otherwise clean Ge(001)-2×1, reaction Al(CH3)2* → AlCH3* + CH3* (decomposition of an adsorbed fragment; the group's CH3 moves to a surface Ge atom that is three or more bonds from its site, and its Al atom bonds to a surface Ge atom that is two bonds from its site) at the two atoms of one dimer (Ge-Al(CH3)2 and Ge-CH3), 2.56 nm² cell | r²SCAN+rVV10 (remark: not checked against measurements) | reaction energy (to the product, at the best site found): -0.66 eV
β-Si3N4(0001) surface with 6.0 NH2/nm² and 6.0 NH/nm², reaction N-SiH2(NHtBu)* + NH2 → N-SiH(NHtBu)* + NH3 (hydrogen abstraction by a radical; following N-H* + SiH2(NHtBu)2 → N-SiH2(NHtBu)* + tBuNH2; the grafted Si is bonded to one NH of the surface), simulation cell of area 1.50 nm² | RPBE//r²SCAN+rVV10 (remark: not checked against measurements) | reaction energy (from the separated reactants to the separated products): -0.91 eV | reaction energy (from the separated reactants to the separated products, at the best site found): -1.15 eV | reaction energy (from the separated reactants to the adsorbed products, before desorption): -0.91 eV | desorption energy of the gaseous product: -0.01 eV
the reaction WBr5* + AlH2* → WBr4* + AlH2Br* on W(110) | RPBE//rev-vdW-DF2 (remark: this method puts whole depositions too far uphill) | reaction energy (each species adsorbed separately): -1.13 eV
(2×1)-reconstructed Si(100) carrying one F on every dimer atom, etch step (*Ge)(*Si)(*SiF)SiF + F(g) → (*Si)(*SiF)SiF2 + *Ge• (F• breaking the Si-Ge back bond, from the Si side; Ge in place of one of the site's Si neighbours), cell area 1.18 nm² | HSE06-D3(BJ)//r²SCAN+rVV10 with a CCSD(T) cluster correction (remark: not checked against measurements; its electronic state is in doubt) | reaction energy (from the separated reactants to the product): -3.64 eV